We ran PET-OMAD-S (machine-learned potential) on cubic ordered Ge$_{0.125}$Si$_{0.875}$C [F-43m] and found that its K$_{0}$ is 208 GPa. We ran GGA-PBEsol on rhombohedral Ni$_{3}$Zn$_{3}$Si [R-3m] and found that its elastic stiffness constant C$_{44}$ is 46.20 GPa, its Poisson's ratio (Hill) is 0.356, its v$_{L}$ (polycrystal) is 5.425 km s⁻¹, its transverse wave speed c$_{T}$ in a polycrystalline solid is 2.564 km s⁻¹ and its Debye temperature from elastic constants is 370.3 K. We ran r²SCAN+D3(BJ)+SOC on rhombohedral Hf$_{3}$Ta$_{3}$Sn$_{2}$ [R32] and found that its DOS near E$_{F}$ (about ±0.4 eV) is 1.046 states/eV per atom and its formation energy referenced to the Pm-3n phases of Hf$_{3}$Sn and Ta$_{3}$Sn is 55.23 meV/atom. When monoclinic K$_{3}$Sc$_{3}$Te$_{5}$Se [Cm] is calculated with GGA-PBEsol, the static dielectric constant ε$_{0}$ is 16.3. When Zr4GeC2S [P-6m2] is calculated with GGA-PBEsol, the elastic stiffness constant C$_{33}$ is 296.9 GPa, the elastic stiffness constant C$_{44}$ is 130.2 GPa, the Poisson's ratio (Hill) is 0.233, the v$_{L}$ (polycrystal) is 6.860 km s⁻¹, the transverse wave speed c$_{T}$ in a polycrystalline solid is 4.049 km s⁻¹ and the Debye temperature from elastic constants is 534.5 K. When trigonal Zn$_{3}$Ga$_{2}$ [P-3m1] is calculated with GGA-PBEsol (remark: without LO-TO splitting), the maximum zone-center phonon frequency (no LO-TO splitting) is 183 cm^-1. We ran r²SCAN+SOC on GeTe2 [I4/mcm] (remark: doubtful) and found that its DOS near E$_{F}$ (about ±0.4 eV) is 0.247 states/eV per atom. We ran HSE03 on rhombohedral ordered CdS$_{0.8}$Se$_{0.2}$ [R3m] and found that its min. optical phonon freq. at Γ (imag. as negative) is 28.30 cm^-1. When monoclinic MgAs$_{2}$O$_{6}$ [C2/m] (constrained to the MgV$_{2}$O$_{6}$ lattice) is calculated with r²SCAN (remark: without LO-TO splitting), the maximum zone-center phonon frequency (no LO-TO splitting) is 960 cm^-1. When hexagonal TiWSe$_{2}$Te$_{2}$ [P-6m2] is calculated with r²SCAN+rVV10, the density ρ is 7.503 g/cm³, the mean NN distance is 2.652 Å, the length of lattice vector a is 3.469 Å, the unit cell dimension c is 13.69 Å and the average of the 6 shortest interatomic distances from the Ti site is 2.734 Å. We ran BEEF-vdW on orthorhombic Si$_{2}$CSn [Fmm2] and found that its V/N is 19.1 Å3/atom. When cubic CrPb$_{4}$ [Im-3m] is calculated with r²SCAN (remark: not the ground state), the V/N is 29.8 Å3/atom.